Crystal & Space group & Case & lab value & Theory & Remark & Result \\
\hline
Cu2HfP2 & P-3m1, No. 164 & Te_P, 1 in every 12 substituted & - & DFT (PBEsol) & - & substitution energy 1.5 eV \\
Ge2Si3 & C2/m, No. 12 & neutral V_Si (site 2 of 3), 30-site supercell & - & r2SCAN meta-GGA & - & average outward breathing displacement of the defect's nearest neighbours -0.564 Å; largest displacement magnitude among host-lattice atoms 2.197 Å \\
GaAl5 & C2/m & - & - & r2SCAN meta-GGA & doubtful: it includes the strain energy of another functional's geometry & formation energy per atom 0.0 eV atom⁻¹ \\
CdO2Zn(010) surface & Pmn21, No. 31 & thickness t = 18.3 Å & - & HSE03 & - & theoretical direct band gap 0.673 eV \\
AuCu I(110) surface & - & thickness t = 6.0 Å & - & WC & doubtful: it includes the strain energy of another functional's geometry & surface energy 1.4 J m-2 \\
HfS5SeSn2 & Cm, No. 8 & - & - & PET-OMAD-S+D3(BJ) (machine-learned potential) & without LO-TO splitting & ω_max(Γ) 329 cm^-1 \\
hexagonal FeGe & P6/mmm & (10-10) surface, 5.7 Å film & - & DFT (PBE) & - & vacuum work function 4.4 eV \\
NiAs-type chromium antimonide(11-20) surface & - & thickness t = 8.0 Å & - & DFT (PBE) & - & mean nearest-neighbor separation 2.698 Å; film thickness measured between the outermost atomic centers 6.292 Å; minimum distance between any two atoms 2.681 Å \\
Ga2La3ScTe9 & P31m, No. 157 & - & - & vdW-DF2 & doubtful: it includes the strain energy of another functional's geometry & energy relative to the composition-weighted average of LaScTe3 and LaGaTe3 in their P3m1 forms 8.946 meV per atom \\
zinc antimonate(100) surface & P42/mnm, No. 136 & thickness t = 7.0 Å & - & rev-vdW-DF2 & - & E_vac − E_CBM 6.9 eV \\
Cd4Hg2S3Se3 & P1, No. 1 & neutral V_Cd (site 4 of 4), 24-atom simulation cell, with respect to the elemental phases & - & MACE-MPA-0+D3(BJ) (machine-learned potential) & - & ΔE_f 2.7 eV \\
BaHfCCl & R3m & Sr substituting for Ba, 14.3% Sr & - & revPBE & - & density of states N(E) averaged over approximately E_F ± 0.4 eV 0.369 states/eV per atom \\
Bi2InSbTeSe5 & Cm & - & - & PBE+D3(BJ) & - & formation energy per atom -0.3 eV atom⁻¹ \\
rutile MoO2 & P42/mnm & (001) surface, 4.8 Å film & MoO2 (P21/c): work function 5.9 eV (photoemission spectroscopy) & DFT (PBEsol) & - & vacuum work function 3.3 eV \\
SiGe & P3m1 & (11-20) surface, 7.8 Å film, hydrogen-capped & - & DFT (PBEsol) & - & IP 4.6 eV \\
rock-salt aluminum nitride & - & Se_N, 1 in every 16 substituted & - & PBE+D4 & doubtful: it includes the strain energy of another functional's geometry & substitution energy 9.0 eV \\
CdO4Zn3 & Amm2, No. 38 & Cu_Zn (site 2 of 2), with 16.7% copper & - & PBEsol+U & - & total magnetic moment per cell 1 μ_B; maximum site-projected spin moment 0.749 μ_B \\
Mo4FeCoB4 & P4/m & - & - & SCAN & - & density of states N(E) averaged over approximately E_F ± 0.4 eV 0.485 states/eV per atom; spin polarization near the Fermi level -6.63 %; maximum site-projected spin moment 2.220 μ_B \\
ClGaTe & Pnnm, No. 58 & free-standing 2D crystal, 2-layer & - & PBE0@PBE & - & E_vac − E_CBM 3.7 eV \\
tungsten digermanide & Immm, No. 71 & Ta_W, doped at 1 in 9, biaxially strained by +0.8% in the (100) plane & - & DFT (PBE) & - & substitution energy -0.8 eV \\
Ga3AlN3P & Cm & - & - & PET-MAD-S 1.6 (machine-learned potential) & - & formation energy per atom -0.6 eV atom⁻¹ \\
AsGa5N2PSb & Cm, No. 8 & - & - & DFT (PBE) & - & mean nearest-neighbour (NN) distance of arsenic for a coordination number of 4 2.447 Å; mean nearest-neighbour (NN) distance of antimony for a coordination number of 4 2.638 Å \\
H4HfZr & C2/m, No. 12 & F_H (6-fold site), with 6.25% fluorine & - & DFT (PBE) & - & lattice constant a 5.760 Å; lattice constant b 3.518 Å; unit cell dimension c 5.657 Å; average distance from the dopant site to its 6 nearest neighbors 2.217 Å; relative change in volume per atom 3.501 % \\
AgInNi & I4mm, No. 107 & - & - & DFT-LDA & - & atomic volume 15 Å³ per atom \\